Calculations on Hf<sub>2</sub>TiSe<sub>3</sub>Te<sub>3</sub> (P3m1, no. 156) with r2SCAN+rVV10 (remark: doubtful: it includes the strain energy of another functional's geometry) yield a formation energy of -1.21 eV/atom.
With RPA@r2SCAN, we obtain for PdCo<sub>2</sub>Si<sub>4</sub> (R-3m, no. 166) a formation energy of -0.27 eV/atom.
With DFT-r2SCAN, we obtain for Pd<sub>2</sub>HfGe<sub>2</sub> (I4/mmm, no. 139) a formation energy of -0.46 eV/atom.
With TM, we obtain for Ge<sub>6</sub>S<sub>2</sub>SeTe<sub>3</sub> (C2/m, no. 12) (remark: doubtful: it includes the strain energy of another functional's geometry) a formation energy of -0.12 eV/atom.
Calculations on SrMnWO<sub>6</sub> (P312, no. 149) with WC (remark: doubtful: it includes the strain energy of another functional's geometry) yield a formation energy of -2.33 eV/atom.
Calculations on LiCdBr<sub>3</sub> (C2/m, no. 12) with rev-vdW-DF2 yield a formation energy of -1.30 eV/atom.
With RPA@r2SCAN, we obtain for WVS₄ (Cm, monoclinic) a formation energy of -0.99 eV/atom.
Calculations on TaV3Co4Ge4 (Pm) with DFT-r2SCAN yield a formation energy of -0.28 eV/atom.